formula, system, theory, remark, result
bare β-Si3N4(0001), "Si atom (bonded to H and 3 Cl, and to N of the surface) of intact adsorbed SiHCl3, coverage 0.67 per nm²", r2SCAN on r2SCAN+rVV10 geometries, "the surface is metastable, as it has a lower form; at best metastable, as a reacted form is lower", ground-state q_Bader(Si) 2.78 e
"Si(100)-(2×1), with one NH2 and one H on each dimer, and every NH2 on the same side of the row", "surface Si atom (bonded to H and 2 Si, and to C of the adsorbate; 1.6 Å below the adsorbate-free surface's top heavy atom) beside reacted C2H4 (inserted into a surface Si-Si bond), coverage 0.85 per nm²", r2SCAN on r2SCAN+rVV10 geometries, other products may be lower, "ground-state q_Bader(Si) 1.29 e; final-state partial charge on Si from Bader analysis, including the charge of the core hole 0.01 e"